Simulation summary

ordered Ba1.5Sr0.5GeO4 (space group Amm2), +3% shear strain between [100] and [010] / DFT (PBEsol) / E_strained − E_unstrained: 2.276 meV/atom / tangential stress: 1.712 GPa
ordered MoOI0.5Cl3.5 (space group P1), +1.5% biaxial strain in the (100) plane, other dimensions held / rev-vdW-DF2 / E_strained − E_unstrained: 0.967 meV/atom / mean in-plane stress σ_∥ (positive = tensile): 0.604 GPa